Simulation summary

| crystal | case | method | remark | ¹¹⁵In C_Q [MHz] |
|---|---|---|---|---|
| amorphous-phase InGaZnO4 | In atom (bonded to 5 O; 2.57 Å from the defect) at interstitial H (charge +1; as a hydroxyl; nearest metals Ga at 2.4 Å, In at 2.6 Å, Ga at 2.8 Å, Ga at 2.9 Å and Zn at 3.0 Å) | HSE06 on r2SCAN geometries | such values missed their lab check, which had only other elements; a learned potential made the glass; includes a lasting rearrangement of the glass | -293 |